SrLaCdH (P4/nmm) (wavelength: 633, thickness: 10) was studied in r2SCAN, where its chroma C* equals 14, its flat-surface solar absorptance equals 45 %, its luminous transmittance T_lum at a film thickness of 10 nm equals 46 % and its width of the hyperbolic energy window equals 0.00 eV.
LaPd2Si2 (I4/mmm) (wavelength: 633, thickness: 10) was studied in PBEsol, where its chroma C* equals 8, its flat-surface solar absorptance equals 42 %, its T_vis (daylight, 10 nm thick film) equals 39 %, its width of the hyperbolic energy window equals 0.00 eV and its reflectivity difference ΔR between polarisations at λ = 633 nm equals 21 points.
YAl2 (yttrium dialuminide) (P6_3/mmc, No. 194) (wavelength: 633, thickness: 10) was studied in PBEsol, where its chroma C* equals 2, its flat-surface solar absorptance equals 40 %, its T_vis (daylight, 10 nm thick film) equals 17 %, its width of the hyperbolic energy window equals 0.00 eV, its reflectivity difference ΔR between polarisations at λ = 633 nm equals 6 points and its average C_abs/V of a small sphere in water (λ = 400–700 nm) equals 10.5 μm² per μm³.
ScNbOs2 (Fm-3m) (wavelength: 633, thickness: 10) was studied in r2SCAN, where its chroma C* equals 4, its flat-surface solar absorptance equals 45 %, its T_vis (daylight, 10 nm thick film) equals 11 %, its width of the hyperbolic energy window equals 0.00 eV and its reflectivity difference ΔR between polarisations at λ = 633 nm equals 0 points.
Within PBEsol, Al7CTi2 (R-3m, No. 166) (wavelength: 633, thickness: 10) is found to have a chroma C* of 3, a flat-surface solar absorptance of 17 %, a T_vis (daylight, 10 nm thick film) of 11 %, a width of the hyperbolic energy window of 0.00 eV and a reflectivity difference ΔR between polarisations at λ = 633 nm of 9 points.
In4Sr (I4/mmm, No. 139) (wavelength: 633, thickness: 10) was studied in PBEsol, where its chroma C* equals 5, its flat-surface solar absorptance equals 33 %, its luminous transmittance T_lum at a film thickness of 10 nm equals 12 % and its width of the hyperbolic energy window equals 0.20 eV.
BiSeY (P4/nmm, No. 129) (wavelength: 633, thickness: 10) was studied in r2SCAN+rVV10, where its chroma C* equals 8, its flat-surface solar absorptance equals 46 %, its luminous transmittance T_lum at a film thickness of 10 nm equals 47 % and its width of the hyperbolic energy window equals 1.51 eV.
Within r2SCAN+rVV10, SrGa3 (I41/amd) (wavelength: 633, thickness: 10) is found to have a chroma C* of 4, a flat-surface solar absorptance of 42 %, a T_vis (daylight, 10 nm thick film) of 19 %, a width of the hyperbolic energy window of 0.14 eV and a reflectivity difference ΔR between polarisations at λ = 633 nm of 1 points.
AlGa3 (Cm, No. 8) (wavelength: 633, thickness: 10) was studied in r2SCAN+rVV10, where its chroma C* equals 7, its flat-surface solar absorptance equals 32 %, its luminous transmittance T_lum at a film thickness of 10 nm equals 7 % and its width of the hyperbolic energy window equals 0.00 eV.
ThRu3Si2 (P6/mmm) (wavelength: 633, thickness: 10) was studied in PBE, where its chroma C* equals 6, its flat-surface solar absorptance equals 40 %, its T_vis (daylight, 10 nm thick film) equals 25 %, its width of the hyperbolic energy window equals 0.00 eV, its reflectivity difference ΔR between polarisations at λ = 633 nm equals 6 points and its average C_abs/V of a small sphere in water (λ = 400–700 nm) equals 15.3 μm² per μm³.
LiPd (R-3m, No. 166) (wavelength: 633, thickness: 10) was studied in r2SCAN, where its chroma C* equals 3, its flat-surface solar absorptance equals 37 %, its T_vis (daylight, 10 nm thick film) equals 47 %, its width of the hyperbolic energy window equals 1.34 eV and its reflectivity difference ΔR between polarisations at λ = 633 nm equals 43 points.
Cu2Pd2SnZn3 (R-3m, No. 166) (wavelength: 800, thickness: 10) was studied in PBEsol, where its chroma C* equals 11, its flat-surface solar absorptance equals 27 %, its T_vis (daylight, 10 nm thick film) equals 45 %, its width of the hyperbolic energy window equals 0.00 eV and its reflectivity difference ΔR between polarisations at λ = 800 nm equals 5 points.